{"compound": "BaS3Sc2", "space_group": "P-3m1, #164", "method": "DFT (PBEsol)", "lowest zone-center optical phonon frequency (negative if imaginary) [cm^-1]": 98.98}
{"compound": "BeHg5Te6", "space_group": "Cm", "method": "SevenNet-l3i5+D3(BJ) (machine-learned potential)", "lowest zone-center optical phonon frequency (negative if imaginary) [cm^-1]": 12.32}
{"compound": "RbAlO2", "space_group": "I-42d", "method": "DFT (PBEsol)", "lowest zone-center optical phonon frequency (negative if imaginary) [cm^-1]": 68.64}
{"compound": "Pd2PtSn2", "space_group": "Cmc21", "method": "DFT (PBEsol)", "lowest zone-center optical phonon frequency (negative if imaginary) [cm^-1]": 54.87}
{"compound": "Mo5TaW4", "space_group": "P4/mmm, #123", "method": "PET-MAD-S 1.6 (machine-learned potential)", "lowest zone-center optical phonon frequency (negative if imaginary) [cm^-1]": 52.27}
{"compound": "Al2GaRhSc3Sn2", "space_group": "Amm2, #38", "method": "PET-OMat-S (machine-learned potential)", "lowest zone-center optical phonon frequency (negative if imaginary) [cm^-1]": 92.03}
{"compound": "Bi2Ti", "space_group": "I4/mcm, #140", "method": "MACE-MPA-0 (machine-learned potential)", "lowest zone-center optical phonon frequency (negative if imaginary) [cm^-1]": 58.62}
{"compound": "Ga3NPSb", "space_group": "Imm2, #44", "method": "DFT (PBEsol)", "lowest zone-center optical phonon frequency (negative if imaginary) [cm^-1]": 49.12}